Computed values

At the DFT-LDA level, monoclinic TaCsOBr2Cl2 in C2, No. 5 (remark: doubtful: it includes the strain energy of another functional's geometry) shows an energy of mixing from CsTaOCl4 and CsTaOBr4 in the C2 structure of -6.863 meV/atom.